First-principles data

Cu<sub>Si</sub> in hexagonal Ti<sub>5</sub>Si<sub>3</sub> [No. 193] was studied in PBEsol on r2SCAN geometries (remark: not checked against measurements), where its defect formation energy of dissolved Cu, chemical potentials fixed by bulk Cu and bulk Si equals 2.30 eV.